1. amorphous InGaO_x (In/Ga = 1/1), O atom (bonded to 3 In and 1 Ga; 3.19 Å from the defect) at an O vacancy (charge 0; the missing O was bonded to 1 In and 3 Ga; nearest metals In at 1.5 Å, Ga at 1.6 Å, Ga at 2.7 Å, Ga at 2.7 Å and Ga at 3.1 Å): LAK on r2SCAN geometries (remark: such values missed their lab check; a learned potential made the glass; includes a lasting rearrangement of the glass) quadrupole coupling C_Q of ¹⁷O 3.36 MHz
2. alpha-aluminum(III) oxide in R-3c, no. 167, phosphorus substituting for oxygen, q = +5, P relaxed off-site to a vacancy–interstitial-like geometry, no electron–phonon scattering, defect density 1e20 cm⁻³, isotropic average: PBEsol (partly with r2SCAN force constants) + T-matrix and Boltzmann transport (remark: the same calculation in r2SCAN missed its lab check on dopants that give free carriers; the defect's scattering is probably a little low) lattice thermal conductivity at 200 K 33.4 W/(m K), lattice thermal conductivity at 400 K 17.2 W/(m K), lattice thermal conductivity at 600 K 12.4 W/(m K)
3. rhombohedral BaTiO3 in R3m, As on Ba's site: r2SCAN with HSE06 band edges (remark: such peaks were too low in GaN) emission peak if radiative (electron capture at charge +3) 2.23 eV
4. amorphous indium gallium oxide (3:1 In:Ga) with one O replaced by F, site-averaged value: DD-PBE0 (remark: a learned potential made the glass; not checked against measurements; the sites that gave a value needn't be typical) reaction energy of filling the O vacancy (negative if favourable) (from ½F2, charge 0 when empty and +1 when filled, Fermi level at the conduction band minimum) -4.32 eV